Calculated properties

Mo₂C (P3̄1m, #162), along: 0 0 1 / DFT-r2SCAN / ideal tensile strength 49.4 GPa / tensile strain at the peak stress 36 %